With band alignment in G0W0 (on r²SCAN's bands), we obtain for the (101) surface of KPb5ScO12 (C2/m) an ionisation energy of the most stable surface (G₀W₀) of 7.57 eV and a depth of the G0W0 quasiparticle conduction band edge below the vacuum level of 5.45 eV.
With band alignment in G0W0 (on r²SCAN's bands), we obtain for the (100) face of orthorhombic MgSiN2 an ionisation energy of the most stable surface (G₀W₀) of 7.05 eV and an E_vac − E_CBM (G0W0, most stable face) of 0.73 eV.
With band alignment in G0W0 (on r²SCAN's bands), we obtain for the (001) face of Ra2PO2N2H (P212121, no. 19) an ionisation energy of the most stable surface (G₀W₀) of 3.95 eV and a depth of the G0W0 quasiparticle conduction band edge below the vacuum level of -1.22 eV.
Calculations on the (01-12) face of MgCN2 (R-3m, no. 166) with G₀W₀@r²SCAN, with the vacuum from r²SCAN yield an ionisation energy of the most stable surface (G₀W₀) of 7.20 eV and an E_vac − E_CBM (G0W0, most stable face) of 0.45 eV.
Calculations on the (010) face of LiSbO2 (C2/c, no. 15) with band alignment in G0W0 (on r²SCAN's bands) yield an ionisation energy of the most stable surface (G₀W₀) of 6.33 eV and a depth of the G0W0 quasiparticle conduction band edge below the vacuum level of 2.75 eV.
Calculations on the (001) surface of CsMgScSe2S (P21/m) with band alignment in G0W0 (on r²SCAN's bands) (remark: about 1.6 eV more on a face of like energy) yield an ionisation energy of the most stable surface (G₀W₀) of 3.85 eV and a depth of the G0W0 quasiparticle conduction band edge below the vacuum level of 0.22 eV.
With band alignment in G0W0 (on r²SCAN's bands), we obtain for the (110) face of CaP2O6 (C2/c, no. 15) an ionisation energy of the most stable surface (G₀W₀) of 9.39 eV and an E_vac − E_CBM (G0W0, most stable face) of -0.08 eV.
With band alignment in G0W0 (on r²SCAN's bands), we obtain for the (010) face of GeSiS3 (Pc, no. 7) an ionisation energy of the most stable surface (G₀W₀) of 5.97 eV and a depth of the G0W0 quasiparticle conduction band edge below the vacuum level of 3.02 eV.
With band alignment in G0W0 (on r²SCAN's bands), we obtain for the (001) face of Ra2VO2N2H (Pnma, no. 62) an ionisation energy of the most stable surface (G₀W₀) of 4.66 eV and a depth of the G0W0 quasiparticle conduction band edge below the vacuum level of -0.29 eV.
Calculations on the (201) face of AlB3O6 (C2/m, no. 12) with band alignment in G0W0 (on r²SCAN's bands) (remark: the crystal distorts in a learned potential) yield an ionisation energy of the most stable surface (G₀W₀) of 9.99 eV and an E_vac − E_CBM (G0W0, most stable face) of 1.13 eV.
With G₀W₀@r²SCAN, with the vacuum from r²SCAN, we obtain for the (001) surface of Cs2Rb2BaSrTh2O8 (C2/m) (remark: about 1.7 eV more on a face of like energy) an ionisation energy of the most stable surface (G₀W₀) of 2.65 eV and a depth of the G0W0 quasiparticle conduction band edge below the vacuum level of -1.91 eV.
Calculations on the (210) surface of SrSeO3 (Pnma) with band alignment in G0W0 (on r²SCAN's bands) (remark: the crystal distorts in a learned potential) yield an ionisation energy of the most stable surface (G₀W₀) of 7.89 eV and an E_vac − E_CBM (G0W0, most stable face) of 1.00 eV.
With band alignment in G0W0 (on r²SCAN's bands), we obtain for the (100) face of ordered Ba0.75Sr0.25O2 (P2/c, no. 13) an ionisation energy of the most stable surface (G₀W₀) of 6.21 eV and an E_vac − E_CBM (G0W0, most stable face) of 1.23 eV.
With G₀W₀@r²SCAN, with the vacuum from r²SCAN, we obtain for the (11-20) face of ordered Ga0.5Al1.5O3 (R3, no. 146) (remark: a learned potential puts a cut that couldn't be used 0.50 J/m² lower) an ionisation energy of the most stable surface (G₀W₀) of 10.39 eV and an E_vac − E_CBM (G0W0, most stable face) of 2.27 eV.
Calculations on the (010) face of thallium samarium molybdenum oxide (TlSmMo2O8) (Pbcn, no. 60) with band alignment in G0W0 (on r²SCAN's bands) (remark: 4f levels left out) yield an ionisation energy of the most stable surface (G₀W₀) of 7.80 eV and a depth of the G0W0 quasiparticle conduction band edge below the vacuum level of 2.54 eV.
With band alignment in G0W0 (on r²SCAN's bands), we obtain for the (31-2) surface of La2O2(CO3) (C2/c) an ionisation energy of the most stable surface (G₀W₀) of 6.78 eV and an E_vac − E_CBM (G0W0, most stable face) of 0.29 eV.